Simulation summary

Al5Ga3As8 in P3m1, -1.2% (11-20) biaxial strain by r2SCAN meta-GGA → directionally averaged hole effective mass (harmonic mean) 0.259 m_e, strain energy Es 3.377 meV per atom, average of the two in-plane principal stresses (tension taken as positive) -1.952 GPa
TiSi2O6 in C222, -0.75% (001) biaxial strain by DFT (PBEsol) → directionally averaged hole effective mass (harmonic mean) 2.026 m_e, strain energy Es 0.753 meV per atom, average of the two in-plane principal stresses (tension taken as positive) -0.816 GPa
HfSnS4 in Imma by SCAN → directionally averaged hole effective mass (harmonic mean) 0.736 m_e
gamma-HAlO2 in Cmc21, biaxially strained by +1.6% in the (010) plane, cell otherwise fixed by DFT-LDA (remark: doubtful) → directionally averaged hole effective mass (harmonic mean) 1.091 m_e
HfCu2MgTe4 in I-4 by DFT (PBEsol) (remark: doubtful) → directionally averaged hole effective mass (harmonic mean) 0.666 m_e
Hf2SrBaO6 in P4/mmm, +1% [001] uniaxial strain by SCAN → directionally averaged hole effective mass (harmonic mean) 1.276 m_e, strain energy Es 1.290 meV per atom, uniaxial tensile stress (negative in compression) 3.160 GPa
In3Ga2ScN6 in C2/m, +1% [001] uniaxial strain by r2SCAN meta-GGA → directionally averaged hole effective mass (harmonic mean) 0.610 m_e, strain energy Es 1.056 meV per atom, uniaxial tensile stress (negative in compression) 3.099 GPa
CaH4ZnO4, nanosheet, biaxial in-plane strain ε = +1% by rev-vdW-DF2 (remark: doubtful) → directionally averaged hole effective mass (harmonic mean) 1.267 m_e
LiBiO3 in R-3 by r2SCAN meta-GGA → directionally averaged hole effective mass (harmonic mean) 2.804 m_e
ZnCd4Te5 in R3m by AM05 → directionally averaged hole effective mass (harmonic mean) 0.158 m_e
Pb2ScSbO6 in P4/mmm by DFT (PBE) → directionally averaged hole effective mass (harmonic mean) 0.610 m_e
SrH4O3 in Pmc21 by GLLB-SC (remark: doubtful) → directionally averaged hole effective mass (harmonic mean) 3.651 m_e
SnSi5C6 in P3m1, at 4.5 GPa by DFT (PBEsol) → directionally averaged hole effective mass (harmonic mean) 0.616 m_e
H2ZrTeO6 in R-3, at 8 GPa by GLLB-SC (remark: doubtful) → directionally averaged hole effective mass (harmonic mean) 1.355 m_e
wurtzite gallium(III) phosphide, biaxially strained by +1.6% in the (10-10) plane, cell otherwise fixed by DFT-LDA → directionally averaged hole effective mass (harmonic mean) 0.195 m_e; vs observed: unstrained GaP (F-43m): hole mass 0.6 m_e (single value)
HfMgSi2O7 in C2 by r²SCAN+D3(BJ)-ATM → directionally averaged hole effective mass (harmonic mean) 2.516 m_e
Mo4SSe5Te2 in P3m1, biaxially strained by +1.6% in the (0001) plane, cell otherwise fixed by PBE+D3(BJ) (remark: doubtful: the gap is so narrow that the bands may be inverted) → directionally averaged hole effective mass (harmonic mean) 0.879 m_e
H2NbSbO6 in R-3 by DFT (PBE) → directionally averaged hole effective mass (harmonic mean) 1.132 m_e
ScIn2YN4 in P3m1 by DFT-LDA → directionally averaged hole effective mass (harmonic mean) 1.046 m_e
ZrSiN2O in Cm by DFT (PBE) → directionally averaged hole effective mass (harmonic mean) 1.395 m_e
CaGeSn2O6 in P4/mmm by DFT (PBE) (remark: doubtful) → directionally averaged hole effective mass (harmonic mean) 1.203 m_e
MoSSe in P-6m2 by DFT-LDA → directionally averaged hole effective mass (harmonic mean) 0.804 m_e
NbGa2SbO8 in Cm, with the lattice vectors of Al2NbSbO8 by DFT (PBEsol) (remark: doubtful) → directionally averaged hole effective mass (harmonic mean) 6.074 m_e
Ba2ZnBiSb in Ima2, +1.2% biaxial strain in the (100) plane by DFT (PBE) (remark: doubtful: the gap is so narrow that the bands may be inverted) → directionally averaged hole effective mass (harmonic mean) 0.195 m_e
maricite sodium manganese(II) phosphate, -1.5% (100) biaxial strain by r2SCAN meta-GGA (remark: not the ground state; doubtful) → directionally averaged hole effective mass (harmonic mean) 5.570 m_e
Ge2Si in I-4m2, +2% (110) biaxial strain by GLLB-SC → directionally averaged hole effective mass (harmonic mean) 0.102 m_e
rock-salt NaBr in Fm-3m by DFT (PBE) → directionally averaged hole effective mass (harmonic mean) 1.058 m_e
magnesium metatitanate (MgTiO3) in R-3c by optB88-vdW → directionally averaged hole effective mass (harmonic mean) 0.661 m_e
CaCd2ZnO4 in P3m1 by DFT (PBEsol) → directionally averaged hole effective mass (harmonic mean) 0.863 m_e
PtLi8O6 in R-3, 2.5 GPa by r2SCAN meta-GGA → directionally averaged hole effective mass (harmonic mean) 2.501 m_e
Pb4S2SeTe in Pm, +0.75% (100) biaxial strain by r²SCAN+rVV10 → directionally averaged hole effective mass (harmonic mean) 0.235 m_e, strain energy Es 0.649 meV per atom, average of the two in-plane principal stresses (tension taken as positive) 0.478 GPa
Ge3SiO8 in P2/m, +2% (100) biaxial strain by revTPSS → directionally averaged hole effective mass (harmonic mean) 1.523 m_e, strain energy Es 9.399 meV per atom, average of the two in-plane principal stresses (tension taken as positive) 8.354 GPa